Calculated properties

[r2SCAN+rVV10] perovskite compound SrTiO3, -0.5% biaxially strained (110) film, Cm structure (remark: not checked against measurements; its symmetry isn't settled): proportion of the valence band edge derived from oxygen states = 0.98, titanium character of the conduction-band-edge states = 0.94
[r2SCAN+rVV10] metal–ferroelectric–metal stack (P4mm BaTiO3 (001) film, VN (001) electrodes, short-circuited), 17 cation planes thick, ending in BaO, rock-salt VN strained to fit the film, abrupt single-domain model (remark: not checked against measurements): out-of-plane strain ε_zz in the middle of the film (vs. bulk at the same in-plane lattice constants) = 0.4 %, bulk value of the average out-of-plane cation–anion polar shift = 0.14 Å
[r2SCAN-D4//ωB97X-D3(BJ)] the gas-phase dissociative electron attachment e⁻ + Si(OEt) → Si⁻ + OEt (remark: not checked against measurements; a structure keeps a stray imaginary mode): thermodynamic threshold (T = 0 K) = 2.83 eV
[ωB97M-V/SMD//B3LYP-D4] F⁻-promoted Si–O bond hydrolysis of the SiO2 cluster model Si(OH)3-OSiH3 in water, extra explicit waters: 3, etchant: 1 M, mechanism: associative (remark: this method missed its lab check): gas-phase ΔE_el part of the activation Gibbs energy at 25 °C = -61.7 kJ mol⁻¹, implicit solvation contribution to the free energy barrier at 25 °C = 51.4 kJ mol⁻¹, ΔZPE‡ at 25 °C = 16.1 kJ mol⁻¹, thermal enthalpy contribution to the Gibbs free energy of activation at 25 °C = -5.9 kJ mol⁻¹, −TΔS‡ at 25 °C = 67.9 kJ mol⁻¹